{"compound": "a free-standing (110) film of 5 cation layers cut from rock salt (Fm-3m) MgO", "system": "bare", "method": "r2SCAN+rVV10", "remark": "not checked against measurements; the k-mesh can miss a band edge", "ionization energy averaged over both surfaces [eV]": 4.82, "mean electron affinity of the two faces [eV]": 2.37, "calculated VBM–CBM gap (counting any surface states) [eV]": 2.45}
{"compound": "D513 Cu2Al3(11-20) with one adsorbed O atom per cell", "system": "142 Å² surface cell", "method": "PBEsol + Boltzmann transport", "remark": "the same calculation in r2SCAN missed its lab check on pure metals; a wider cell would probably scatter more", "diffuse scattering fraction 1 - p (0 for specular scattering)": 0.431, "direction-averaged (ρ − ρ_bulk)·d per surface of a thick film [μΩ cm nm]": 11.59, "one surface's contribution to (ρ − ρ0)d in a thick film with current along [0001] [μΩ cm nm]": 15.34, "one surface's contribution to (ρ − ρ0)d in a thick film with current along [11̄00] [μΩ cm nm]": 7.80, "non-specular (diffuse) scattering cross section per defect [Å²]": 21.9, "defect-induced increase in the resistivity-thickness product, scaled to a defect density of 1 nm⁻² [μΩ cm nm]": 5.89}
{"compound": "pristine (1̄11) facet of m-ZrO₂", "system": "O atom (bonded to H and C, and to Zr of the surface; donating an H bond to O) of intact adsorbed iPrOH, 0.75 nm⁻² coverage", "method": "HSE06 ΔSCF on r2SCAN+rVV10 geometries", "remark": "its lab check passed, but had no case like this", "binding energy Eb of the oxygen 1s level with respect to the vacuum level of the surface without adsorbates (calibrated to one measured line) [eV]": 537.57, "XPS chemical shift of O 1s from the substrate component [eV]": 2.39}
{"compound": "amorphous In-Zn oxide (In:Zn = 5:1)", "system": "O atom (bonded to 3 In and 1 Zn at 2.05 to 2.16 Å), defect-free, quenched sample 1", "method": "r2SCAN", "remark": "such values missed their lab check; a learned potential made the glass", "electric quadrupole coupling constant C_Q of the O-17 nucleus [MHz]": -1.69, "EFG asymmetry parameter η": 0.34}
{"compound": "Ru1 Si1", "space_group": "Pm3̄m", "system": "sulfur trapped by the ruthenium vacancy, S with 6 Si and 2 Ru neighbors, incl. vacancy formation, μ_S from H₂S with H₂ released, μ_Ru from pure Ru", "method": "r2SCAN+rVV10 on rescaled r2SCAN geometries", "remark": "not checked against measurements", "heat of solution without zero-point correction [eV]": 5.22, "E_sol incl. r2SCAN ZPE [eV]": 5.14}
{"compound": "Ga replacing Zn at the 180° (213̄0) DW in wurtzite-phase ZnO", "system": "IDB* wall with one kink per 2.5 unit cells, moving by kink propagation, q = +1, wall area per defect 89 Å²", "method": "r2SCAN+rVV10", "remark": "not checked against measurements; uncorrected for its images' field, which can attract the wall", "Eb to the domain wall (positive if attractive) [eV]": 0.083, "magnitude of ΔE between the domains on either side of the wall [eV]": 0.000}
{"compound": "ZrSi2", "space_group": "Cmcm", "system": "interstitial O", "method": "PBEsol", "remark": "not checked against measurements", "formation energy relative to the most stable O site in the extreme Zr-rich limit, where a native defect has zero formation energy [eV]": 1.10, "formation energy relative to the most stable O site in the extreme Si-rich limit, where a native defect has zero formation energy [eV]": 0.59, "formation energy above that of the most favorable O site, for chemical potentials at the middle of their allowed range [eV]": 0.18}
{"compound": "electron-induced heterolytic cleavage SiH₂ClBr → SiH₂Br⁺ + Cl⁻ in the gas phase", "method": "PBE0-D3(BJ)//ωB97X-D3(BJ)", "remark": "not checked against measurements", "thermodynamic threshold energy at 0 K [eV]": 8.92}
{"compound": "a layer of atomic O on the Rh(111) surface", "system": "10.6 O atoms/nm²", "method": "RPBE on rescaled rev-vdW-DF2 geometries", "remark": "the same calculation in rev-vdW-DF2 missed its lab check on pure metals", "mean adsorption energy per O atom (O taken from gaseous H2O minus H2, negative if exothermic) [eV]": 1.05}
{"compound": "clean Si0.75Ge0.25(001)-2×1, strained to the lattice of Si (−1.0%)", "system": "reaction SiH3CH3(g) → SiH2CH3* + H* (dissociative adsorption; SiH2CH3 goes to the Ge atom and H to the Si atom) at the two atoms of one dimer (bare Si and bare Ge), 2.36 nm² cell", "method": "rev-vdW-DF2//r2SCAN+rVV10", "remark": "r2SCAN+rVV10 missed its lab check on barriers; one random arrangement of the alloy", "activation energy with respect to the adsorbed reactant [eV]": 0.56, "apparent activation energy (TS relative to the separated reactants) [eV]": -0.01, "reverse activation barrier Ea(rev) [eV]": 1.69, "maximum uphill energy along the reaction pathway, from any state to any later one [eV]": 0.56}
{"compound": "HF adsorbed on amorphous SiO2 with 4.1 F per nm²", "system": "coverage 0.69 per nm², intact", "method": "RPA@PBEsol//r2SCAN+rVV10", "remark": "not checked against measurements; one small patch, and a learned potential made the glass; the surface is metastable, as it has a lower form", "binding energy to the surface (negative if bound) [eV]": -0.23}
{"compound": "α-Ga₂O₃", "system": "Zn substitutional on Ga, net charge -1 e", "method": "HSE06", "Zn–O interatomic distance (3 closest O neighbours) [Å]": 1.98, "Zn–O stretching force constant for the 3 nearest O neighbors [eV/Å²]": 5.7, "distance from Zn to each of its 4th through 6th closest O neighbors [Å]": 2.22, "Zn–O stretching force constant for the 4th to 6th nearest O atoms [eV/Å²]": 0.4}